We ran CHGNet 0.3.0 (machine-learned potential) on WHfN2 in P-6m2, no. 187 (+1.2% uniaxial strain along [0001]) and found that its strain energy is 2.090 meV/atom and its tension-positive uniaxial stress is 4.887 GPa. When LaZnTl in P63/mmc is calculated with MACE-MPA-0 (machine-learned potential), the mean atomic volume is 25.8 Å³ per atom. When InGa3S4 in P3m1 (on the lattice of InGa3Se4) is calculated with PET-MAD-S 1.6+D3(BJ) (machine-learned potential) (remark: without LO-TO splitting), the ω_max(Γ) is 321 cm⁻¹. We ran GGA-PBE on Ba4GaTaO8 in C2/m (+3.6% uniaxial strain along [100]) (remark: doubtful) and found that its hole effective mass (harmonic mean over directions) is 3.640 m0.